According to r2SCAN+rVV10, Sr3Tl2I8 in C2/m, no. 12 has an energy above hull of 56 meV/atom, a cohesive energy of 3.23 eV/atom, a density of 4.50 g/cm³ and a formation energy with spin-orbit coupling of -1.483 eV/atom.